Simulation summary

transition-state theory on r2SCAN+rVV10 run on SiO₂(101) (α-cristobalite, 4.9 single silanols/nm²), reaction B-O-H* + ZnEt2 → B-O-ZnEt* + C2H6 (next cycle's ligand exchange; following O-H* + BCl3 → O-BCl2* + HCl and then O-BCl2* + H2O → O-BCl(OH)* + HCl and then O-BCl(OH)* + H2O → O-B(OH)2* + HCl; the grafted B is bonded to one O of the surface), simulation cell of area 1.63 nm² (remark: this method missed its lab check on barriers) finished: log10 k for the surface reaction of the adsorbed reactant (k in s⁻¹, 300 °C) = 8.2, log10 k for the surface reaction of the adsorbed reactant (k in s⁻¹, 400 °C) = 8.8